Q: What does GGA-PBEsol give for monoclinic ordered CoPTe0.75Se0.25 (Pc)?
A: The cell volume per atom is 15.8 A^3/atom.

Task: estimate the PET-OMat-S (machine-learned potential) result for Ru2AgNi3 (Pm).
Answer: cell volume per atom 13.1 A^3/atom

Q: What does GGA-PBEsol give for tetragonal CaYC4 (P4/nmm)?
A: The cell volume per atom is 14.2 A^3/atom.

Task: estimate the GGA-PBEsol result for orthorhombic Nb6Mo5Al (Immm).
Answer: cell volume per atom 16.3 A^3/atom

Task: estimate the MACE-MPA-0 (machine-learned potential) result for hexagonal Y3RhPd2Ga3 (P-62m).
Answer: cell volume per atom 20.0 A^3/atom

Task: estimate the r2SCAN meta-GGA result for tetragonal Ta3Ge2 (P4/mbm).
Answer: cell volume per atom 16.5 A^3/atom

Task: estimate the GGA-PBEsol result for orthorhombic YCo2AlC (Cmcm).
Answer: cell volume per atom 13.4 A^3/atom

Q: What does r2SCAN meta-GGA give for beta-Na2ThF6?
A: The cell volume per atom is 13.1 A^3/atom.